Simulation summary

crystal	symmetry	system	measured	theory	result
Ni₂La₃C₆	I4/mmm, no. 139	-	-	r2SCAN	mass density 6.085 g/cm3; mean nearest-neighbour distance 2.199 Å; a 3.736 Å; length of lattice vector c 23.70 Å; mean first-shell distance at the C site 2.213 Å
Ga₃AlAu₄O₈	P1, no. 1	-	-	r2SCAN	mass density 8.214 g/cm3; mean nearest-neighbour distance 1.898 Å; a 5.602 Å; cell parameter along the b axis 5.711 Å; length of lattice vector c 7.279 Å; mean first-shell distance at the Au site 2.345 Å
BiCaAsO₆	P312, no. 149	-	-	HSE06	mass density 5.905 g/cm3; mean nearest-neighbour distance 1.935 Å; a 5.190 Å; length of lattice vector c 5.064 Å; mean distance d_avg of the 6 nearest atoms from the Bi site 2.082 Å
In₂B₂P₃Sb	R3m, no. 160	-	-	r2SCAN	mass density 4.798 g/cm3; mean nearest-neighbour distance 2.185 Å; a 3.818 Å; length of lattice vector c 38.32 Å; mean first-shell distance at the In site 2.466 Å
Cd2AlIn3Se8	R-3m	-	-	HSE06	mass density 5.667 g/cm3; mean nearest-neighbour distance 2.639 Å; a 7.999 Å; length of lattice vector c 19.48 Å; mean distance d_avg of the 4 nearest atoms from the Se site 2.695 Å
Ga₂AlCu₃Te₆	Cm, no. 8	Cm configuration, 33% heteroatomic pairs	-	r2SCAN	mass density 5.620 g/cm3; mean nearest-neighbour distance 2.573 Å; a 7.370 Å; cell parameter along the b axis 12.76 Å; length of lattice vector c 14.11 Å; conventional unit-cell parameter β 90.00 deg
ZnPt₄Zr₂Mg	R3̄m, no. 166	-	-	r2SCAN	mass density 12.91 g/cm3; mean nearest-neighbour distance 2.787 Å; a 4.577 Å; length of lattice vector c 22.39 Å; mean distance d_avg of the 8 nearest atoms from the Zr site 2.802 Å
K₂BeSiTeSe₃	P1, no. 1	-	-	PBEsol	mass density 3.663 g/cm3; mean nearest-neighbour distance 2.512 Å; a 6.484 Å; cell parameter along the b axis 6.525 Å; length of lattice vector c 6.694 Å; mean distance d_avg of the 4 nearest atoms from the K site 3.289 Å
OsY₆O₁₂	R3̄, no. 148	-	-	r2SCAN	mass density 5.928 g/cm3; mean nearest-neighbour distance 2.098 Å; a 9.763 Å; length of lattice vector c 9.323 Å; mean distance d_avg of the 6 nearest atoms from the Os site 1.948 Å
Sn₂ZrS₃Se₃	R3, no. 146	-	-	r2SCAN+rVV10	mass density 4.879 g/cm3; mean nearest-neighbour distance 2.591 Å; a 6.515 Å; length of lattice vector c 18.38 Å; mean distance d_avg of the 6 nearest atoms from the Zr site 2.668 Å
ZrTaCN	R3̄m, no. 166	-	-	r2SCAN	mass density 10.57 g/cm3; mean nearest-neighbour distance 2.244 Å; a 3.204 Å; length of lattice vector c 31.60 Å; mean distance d_avg of the 6 nearest atoms from the Zr site 2.307 Å
Co₂Fe₅Ge	I4/mmm, no. 139	-	-	PBEsol	mass density 8.619 g/cm3; mean nearest-neighbour distance 2.452 Å; a 5.782 Å; length of lattice vector c 5.415 Å; mean distance d_avg of the 8 nearest atoms from the Co site 2.452 Å
Cr₂Mo₃	P4/mmm, no. 123	-	-	r2SCAN	mass density 9.309 g/cm3; mean nearest-neighbour distance 2.620 Å; a 3.036 Å; length of lattice vector c 15.17 Å; mean first-shell distance at the Mo site 2.754 Å
Sn₄AgAu	C2/m, no. 12	-	-	r2SCAN	mass density 8.831 g/cm3; mean nearest-neighbour distance 2.763 Å; a 7.266 Å; cell parameter along the b axis 5.548 Å; length of lattice vector c 7.273 Å; conventional unit-cell parameter β 90.22 deg
NaAs₄N₃O₆	P6/mmm, no. 191	-	-	r2SCAN+D3(BJ)	mass density 3.569 g/cm3; mean nearest-neighbour distance 1.749 Å; a 5.209 Å; length of lattice vector c 9.121 Å; mean distance d_avg of the 12 nearest atoms from the Na site 2.992 Å
SrBaGe₄	P2/m, no. 10	-	-	r2SCAN	mass density 5.354 g/cm3; mean nearest-neighbour distance 2.792 Å; a 5.277 Å; cell parameter along the b axis 4.187 Å; length of lattice vector c 7.237 Å; conventional unit-cell parameter β 90.22 deg
Ga₆P₄SbAs	C222, no. 21	-	-	r2SCAN	mass density 4.659 g/cm3; mean nearest-neighbour distance 2.403 Å; a 5.600 Å; cell parameter along the b axis 16.80 Å; length of lattice vector c 5.599 Å; mean distance d_avg of the 4 nearest atoms from the Ga site 2.427 Å
NiFe₅Cr	R3m, no. 160	-	-	PBEsol	mass density 8.949 g/cm3; mean nearest-neighbour distance 2.426 Å; a 2.438 Å; length of lattice vector c 42.17 Å; mean distance d_avg of the 12 nearest atoms from the Cr site 2.455 Å
LiRb₂AsF₆	Fm3̄m, no. 225	-	-	HSE06	mass density 4.060 g/cm3; mean nearest-neighbour distance 2.255 Å; a 8.435 Å; mean distance d_avg of the 6 nearest atoms from the As site 2.061 Å
PtCoSe₄	P2/c, no. 13	-	-	r2SCAN+rVV10	mass density 8.274 g/cm3; mean nearest-neighbour distance 2.394 Å
SiPdGe	Pnma, no. 62	-	-	r2SCAN	mass density 6.773 g/cm3; mean nearest-neighbour distance 2.452 Å; a 7.993 Å; cell parameter along the b axis 3.931 Å; length of lattice vector c 6.466 Å; mean distance d_avg of the 9 nearest atoms from the Pd site 2.699 Å
Sn₂Sc₂Mg	P4/mbm, no. 127	-	-	r2SCAN	mass density 5.005 g/cm3; mean nearest-neighbour distance 2.877 Å; a 7.442 Å; length of lattice vector c 4.213 Å; mean distance d_avg of the 9 nearest atoms from the Sn site 2.994 Å
iron monoaluminide	Pm3̄m, no. 221	ε_[110] = +2%, uniaxial	unstrained FeAl (Pm-3m): density 5.56 g/cm³	PBEsol	mass density 5.908 g/cm3; mean nearest-neighbour distance 2.458 Å; d_min(Al–first shell) 2.458 Å; longest Al bond length in the first coordination shell 2.488 Å; mean strain normal to the load axis -0.461 %
WHfSi₂C₄	P3m1, no. 156	P3m1 configuration, 10% heteroatomic pairs	-	r2SCAN	mass density 7.869 g/cm3; mean nearest-neighbour distance 1.947 Å; a 3.224 Å; length of lattice vector c 21.88 Å
Ga₂Co₃Ge	Cmmm, no. 65	antiferromagnetic order between adjacent (001) planes	-	PBEsol	mass density 9.289 g/cm3; mean nearest-neighbour distance 2.428 Å
Ni₂Cu₃Pd₂	R3m, no. 160	-	-	r2SCAN	mass density 9.975 g/cm3; mean nearest-neighbour distance 2.518 Å; a 2.627 Å; length of lattice vector c 43.54 Å; mean distance d_avg of the 12 nearest atoms from the Cu site 2.595 Å
Ga₄Ti₃	Immm, no. 71	-	-	r2SCAN	mass density 6.360 g/cm3; mean nearest-neighbour distance 2.558 Å; a 3.073 Å; cell parameter along the b axis 4.074 Å; length of lattice vector c 17.62 Å; mean first-shell distance at the Ti site 2.803 Å
InCu₂Zr₅	I4/mmm, no. 139	-	-	r2SCAN	mass density 7.335 g/cm3; mean nearest-neighbour distance 2.883 Å; a 4.368 Å; length of lattice vector c 16.57 Å; mean distance d_avg of the 12 nearest atoms from the In site 3.146 Å
Hf3VO8	R-3m	-	-	r2SCAN	mass density 9.714 g/cm3; mean nearest-neighbour distance 2.116 Å; a 3.519 Å; length of lattice vector c 34.16 Å; mean distance d_avg of the 8 nearest atoms from the V site 2.085 Å
Cr₇SrO₁₂	Im3̄, no. 204	-	-	PBEsol	mass density 5.442 g/cm3; mean nearest-neighbour distance 1.963 Å; a 7.323 Å; mean first-shell distance at the Cr site 1.940 Å
Cd3Pb2Se4Te	R3m	-	-	r2SCAN	mass density 5.830 g/cm3; mean nearest-neighbour distance 2.762 Å; a 4.449 Å; length of lattice vector c 59.58 Å; mean distance d_avg of the 4 nearest atoms from the Pb site 2.989 Å
CuNpS₂	P2₁/c, no. 14	-	-	PBEsol	mass density 8.651 g/cm3; mean nearest-neighbour distance 2.372 Å; a 6.226 Å; cell parameter along the b axis 6.887 Å; length of lattice vector c 6.610 Å; conventional unit-cell parameter β 98.90 deg